r2SCAN+U gives Mn2V2O7 (space group P21/c) a nearest-neighbour V–O distance of 1.70 Å and a nearest-neighbour Mn–O distance of 2.10 Å.
r²SCAN gives intermetallic Ti2NbRh (space group P4/mmm) a formation energy of -0.5 eV/atom.
r2SCAN+U gives cesium lithium cerium fluoride (Cs2LiCeF6) (space group Fm-3m) a m*_DOS (electrons) of 44 m0, a CB effective density of states at 300 K of 7.2e+21 cm⁻³, a CB1–CB2 separation within the CBM spin channel of 0.00 eV, a separation between the spin-up and spin-down conduction band minima of 0.71 eV, an effective hole mass for density of states calculations of 34 m0 and a valence band effective density of states Nv at 300 K of 5e+21 cm⁻³.
r²SCAN predicts that ordered HfGa1.5Al1.5 (space group Pmmm) has an occupation n_3p per Al atom of 2.0 and an aluminum 3p band centre (filled states only, Fermi level at zero) of -4.54 eV.
r²SCAN predicts that intermetallic Sr2Pt4In3 (space group Cmce) has a spectral width of the hyperbolic regime of 0.00 eV and an average imaginary part of the interband relative permittivity (800–2500 nm) of 46.
r²SCAN predicts that BaNiSi2 (space group Pmmn) has an unscreened plasma frequency of 3.70 eV, a vF,rms of 5.32 ×10⁵ m/s, an interconnect figure of merit ρλ of 20.3 ×10⁻¹⁶ Ω m², a lowest plasma frequency ωp of 1.04 eV, an ωp,max of 4.75 eV and a ρλ product along the best axis of 12.4 ×10⁻¹⁶ Ω m².
r²SCAN predicts that CaReO4Cl (space group C2/m) has a Vzz(Ca) of -0.90 ×10²¹ V/m², an electric field gradient asymmetry η at the calcium nucleus of 0.51, an absolute value of the nuclear quadrupole coupling constant of calcium of 0.884 MHz, a max. NQR freq. (Ca) of 0.184 MHz, a Vzz(Re) of -0.49 ×10²¹ V/m² and an electric field gradient asymmetry η at the rhenium nucleus of 0.25.
r²SCAN gives CaPtGa2 (space group Cmcm) a lightness (L*) of 77, a CIELAB a* of 3, a CIELAB b* of 1 and a CIELAB chroma C* of 3.
r²SCAN predicts that MnNiP4 (space group P2/m) has a Vzz(Mn) of 9.58 ×10²¹ V/m², an electric field gradient asymmetry η at the manganese nucleus of 0.79, an absolute value of the nuclear quadrupole coupling constant of manganese of 76.5 MHz, a max. NQR freq. (Mn) of 20.9 MHz, a Vzz(Ni) of -2.23 ×10²¹ V/m² and an electric field gradient asymmetry η at the nickel nucleus of 0.37.
r2SCAN+rVV10 gives cesium chromium telluride (CsCrTe2) (space group R3m) an average electron effective mass of 1.40 m0.
HSE predicts that Ga2Te2S (space group Cc) has a calculated VBM–CBM gap of 1.1 eV.
r2SCAN+rVV10 gives rubidium rhodium arsenide (RbRhAs) (space group P4/nmm) an unscreened Drude plasma energy of 2.89 eV, a minimum unscreened ħω_p over polarizations of 1.16 eV, a first (lowest) plasmon energy of 5.30 eV, a solar absorptance at zero transmittance of 63 %, a daylight transmission at 10 nm thickness of 48 % and a spectral width of the hyperbolic regime of 0.25 eV.
r2SCAN shifted to the HSE06 gap predicts that Na3CoH6 (space group Pnma) has a refractive index along the a axis at 589 nm of 1.75, a refractive index at 589 nm for light polarized along b of 1.74 and a nc(589 nm) of 1.73.
r²SCAN predicts that the 119Sn Mössbauer parameters of intermetallic Sc4Rh2PdSn (space group R-3m) has a tin isomer shift referenced to SnO2 or CaSnO3 of 1.88 mm/s, a nuclear quadrupole splitting of Sn of -0.02 mm/s, a Vzz(Sn) of 0.23 ×10²¹ V/m² and an electric field gradient asymmetry η at the tin nucleus of 0.00.
r²SCAN gives AmCm(PO4)2 (space group I-4m2) a m*_DOS (electrons) of 14 m0, a CB effective density of states at 300 K of 1.4e+21 cm⁻³, a CB1–CB2 separation within the CBM spin channel of 2.61 eV, a separation between the spin-up and spin-down conduction band minima of 2.47 eV, a mh* of 15 m0 and an effective hole mass for density of states calculations of 10 m0.
r²SCAN gives semi-Heusler MnCuSb a nearest-neighbour Cu–Sb distance of 2.64 Å and a nearest-neighbour Mn–Cu distance of 2.64 Å.